Calculated properties

rhombohedral BiTlSe2 (space group R-3m) by r²SCAN+rVV10 => energy liberated on incorporation of O2 3.02 eV per molecule, gravimetric O2 uptake in the first step 2.8 %
monoclinic SbAsS3 (space group P2_1/c), species: O2, start: crystal by r2SCAN meta-GGA (remark: the crystal is unstable) => energy liberated on incorporation of O2 3.84 eV per molecule
NaSrAs (space group P-62m) by r²SCAN+rVV10 => energy liberated on incorporation of O2 7.79 eV per molecule, gravimetric O2 uptake in the first step 3.4 %
1T-IrTe2 by r²SCAN+D4 (remark: the crystal is unstable) => energy liberated on incorporation of O2 2.86 eV per molecule
orthorhombic HgAcCsTe3 (space group Cmcm) by r2SCAN meta-GGA => energy liberated on incorporation of O2 6.50 eV per molecule, gravimetric O2 uptake in the first step 1.7 %
AgZn2InS4 (space group Pc) by r²SCAN+rVV10 => energy liberated on incorporation of O2 4.00 eV per molecule, gravimetric O2 uptake in the first step 19.9 %
hexagonal Zr2N2Se (space group P6_3/mmc) by r2SCAN meta-GGA => energy liberated on incorporation of O2 6.56 eV per molecule, gravimetric O2 uptake in the first step 18.4 %
orthorhombic CoPS (space group Pca2_1) by r²SCAN+rVV10 => energy liberated on incorporation of O2 5.60 eV per molecule, gravimetric O2 uptake in the first step 39.4 %
K2PtS2 (space group Immm) by r²SCAN+rVV10 => energy liberated on incorporation of O2 5.07 eV per molecule, gravimetric O2 uptake in the first step 19.0 %
orthorhombic CdAs2 (space group Pna2_1) by r²SCAN+rVV10 (remark: the crystal is unstable) => energy liberated on incorporation of O2 4.75 eV per molecule
tetragonal Cs3N3Se (space group P-42_1m) by r2SCAN meta-GGA (remark: the crystal is unstable) => energy liberated on incorporation of O2 3.93 eV per molecule
rhombohedral BiCsS2 (space group R-3m) by r²SCAN+rVV10 => energy liberated on incorporation of O2 4.90 eV per molecule, gravimetric O2 uptake in the first step 3.9 %
antifluorite Na2Te by r²SCAN+rVV10 => energy liberated on incorporation of O2 4.46 eV per molecule, gravimetric O2 uptake in the first step 27.7 %
delafossite TaCuN2 (space group R-3m) by r2SCAN meta-GGA (remark: the crystal is unstable) => energy liberated on incorporation of O2 7.47 eV per molecule
orthorhombic MnSr4O5 (space group Pmmm), species: O2 by r2SCAN meta-GGA => energy liberated on incorporation of O2 7.99 eV per molecule, gravimetric O2 uptake in the first step 1.6 %
rhombohedral PbCN2 (space group R3) by r²SCAN+rVV10 (remark: the crystal is unstable) => energy liberated on incorporation of O2 5.39 eV per molecule